Crystal & Space group & System & Functional & Remark & Isotropic hyperfine coupling constant of ¹⁷⁷Hf [MHz] & Axial part (A∥ − A_iso)/2 of the ¹⁷⁷Hf hyperfine tensor [MHz] \\
\hline
m-hafnium(IV) oxide & - & complex formed by carbon replacing oxygen and calcium replacing hafnium, charge 0, spin 1, on the O site with 3 Hf at a mean 2.08 Å, about C1 symmetry, nucleus: Hf with 6 O at 2.10 to 2.17 Å and 1 C at 2.34 Å, 2.34 Å from the atom with the most spin & HSE06 & the isotropic part lacks core polarization & 54.6 & 5.25 \\
HfZrO4 & Pc & C on O's site next to Sr on Hf's site, polar orthorhombic phase, Hf and Zr in alternate (001) planes, charge -1, spin 1/2, on the O site with 2 Hf and 1 Zr at a mean 2.11 Å, about C1 symmetry, nucleus: Hf with 7 O at 1.99 to 2.60 Å and 1 C at 2.17 Å, 2.17 Å from the atom with the most spin & r2SCAN on HSE06 geometries & the isotropic part lacks core polarization & 3.97 & 3.34 \\